Simulation summary

Compound & Space group & System & Theory & Result \\
\hline
hexagonal As2La2Rh & P63/mmc & cobalt atom occupying a rhodium lattice site (Co_Rh), 1 out of 6 & HSEsol & electronic DOS in a window of about ±0.4 eV centered on the Fermi energy 0.293 states/eV per atom; degree of spin polarisation around E_F -0.95 %; net magnetic moment of the simulation cell (spin only) 2.331 μB; max. atomic spin moment m_s 1.995 μB \\
rhombohedral BY & R-3m & neutral native yttrium interstitial (Y_i), 28 atoms per supercell & AM05 & electronic DOS in a window of about ±0.4 eV centered on the Fermi energy 0.635 states/eV per atom \\